Calculated properties

Compound & Space group & Method & Result \\
\hline
Rb$_2$Cr$_2$O(AsO$_4$)$_2$ & Pnma & r²SCAN+U shifted to the HSE06 gap & direct absorption onset at α = 1 μm⁻¹ 4.63 eV; calculated absorption onset relative to the band gap 0.74 eV; direct absorption onset at α = 10 μm⁻¹ 5.83 eV; direct optical absorption coefficient α at λ = 589 nm 0.00 per μm; ideal PCE at 0.5 μm absorber thickness (direct transitions only) 0.0 % \\
Cr$_4$InGeC$_2$ & P-6m2 & r2SCAN & wavelength of the reflectance dip 390 nm; R at the reflectance dip 44 % \\
Cs$_2$MnVBr$_6$ & Fm-3m & r²SCAN+U+rVV10 & on-site magnetic moment m_Mn 4.55 μB; on-site magnetic moment m_V 2.65 μB \\
Ba2HoReO6 & Fm-3m & r2SCAN & distance between the nearest rhenium and oxygen atoms 1.96 Å; distance between the nearest holmium and oxygen atoms 2.21 Å; distance between the nearest barium and oxygen atoms 2.96 Å \\
Zr$_2$TaTe$_6$ & C2/m & r²SCAN+rVV10 & average QTAIM charge of Zr 1.70 e; average QTAIM charge of Ta 1.39 e; average QTAIM charge of Te -0.80 e \\
Pb$_3$O$_5$ & Cmce & r2SCAN & calculated minimum vertical band gap in the presence of SOC 1.31 eV \\
Ca$_2$In$_7$Sn$_2$ & C2/m & r2SCAN & Ca-3d N(E$_F$) per eV per Ca atom 0.34; In-5s N(E$_F$) per eV per In atom 0.11; In-5p N(E$_F$) per eV per In atom 0.29; Sn-5s N(E$_F$) per eV per Sn atom 0.048; Sn-5p N(E$_F$) per eV per Sn atom 0.46 \\
Mg$_6$MnCrO$_8$ & P4/mmm & r²SCAN+U & resistivity–mean free path product along the worst axis 754 ×10⁻¹⁶ Ω m²; spin polarization P of the electric current 100 % \\